DFT results

crystal & symmetry & system & theory & remark & result \\
\hline
tetragonal RhTi & - & +1.5% [100]/[001] shear strain & r²SCAN & - & electronic DOS in a window of about ±0.2 eV centered on the Fermi energy 1.168 states/eV per atom; average electron speed at the Fermi level 3.579 10⁵ m/s; ΔE vs. the undeformed cell 0.451 meV atom⁻¹; tangential stress 0.703 GPa \\
Ta5VPt2 & P-4m2 & spins ferromagnetic & PBEsol & - & mean atomic volume 16.4 Å^3/atom \\
Nb₅Se₄ & I4/m, tetragonal & (110) in-plane biaxial strain of +2% & MACE-MPA-0 (machine-learned potential) & - & mean atomic volume 19.4 Å^3/atom \\
C₂Cl₄N₃P & Cmcm, orthorhombic & (010) in-plane biaxial strain of -1.5% & r²SCAN+D3(BJ) & - & computed E_gap 3.96 eV \\
SnGaIrCa & Cmc2₁, orthorhombic & 0.5 GPa & rev-vdW-DF2 & - & computed E_gap 0.00 eV \\
InBN2 & P-6m2 & - & r²SCAN+rVV10 & doubtful: two programs disagree under rev-vdW-DF2 & length of lattice vector c 6.654 Å \\
SnBa₆O₈ & Fm3̄m, cubic & - & r²SCANh & - & computed minimum direct band gap 2.612 eV \\
Ge₅SSe₃Te & R3m, rhombohedral & R3m atomic arrangement with 21% mixed pairs & PBEsol & - & total energy with respect to the R3m configuration with 29% unlike-atom pairs -0.036 meV atom⁻¹ \\
Al₄GaAs₄Sb & Imm2, orthorhombic & (001) in-plane biaxial strain of -0.75% & HSE06 & - & lattice constant a 4.053 Å; unit-cell edge length b 4.054 Å; length of lattice vector c 29.00 Å; ρ 4.175 g/cm^3; average distance from each atom to its closest neighbor 2.479 Å; shortest bond length from As to its first coordination sphere 2.463 Å \\
ZnSiP2 & Pna21 & +1.5% uniaxial strain along [100] & TASK & - & median photon energy of the optical transitions 5.471 eV \\
V11Co & Immm & - & r²SCAN & - & lattice constant a 4.242 Å; unit-cell edge length b 5.921 Å; length of lattice vector c 12.31 Å; ρ 6.652 g/cm^3; average distance from each atom to its closest neighbor 2.516 Å \\
SnH₂F₂ & C2/c, monoclinic & 4 GPa & TASK & - & computed E_gap 6.41 eV \\
PbRb₂S₂ & Ibam, orthorhombic & - & AK13 & doubtful & directionally averaged hole effective mass (harmonic mean) 5.617 m0 \\
SnGeSi4N8 & Pm & +1% uniaxial strain along [100] & GFN1-xTB (tight binding) & - & computed minimum direct band gap 1.907 eV \\
RuMoSi & Pnma, orthorhombic & - & PET-OMat-S (machine-learned potential) & - & Hill-averaged shear modulus GH 97.10 GPa; Young's modulus E in the Hill approximation 257.4 GPa; VRH Poisson's ratio 0.325; polycrystalline longitudinal sound velocity 6.522 km/s; isotropic aggregate VS 3.318 km/s; Debye temperature from elastic wave velocities 457.9 K \\
cesium hexafluorobromate (CsBrF₆) & R3̄m, rhombohedral & ε_[0001] = +3%, uniaxial & GLLB-SC & doubtful & electron band mass 5.52 m0 \\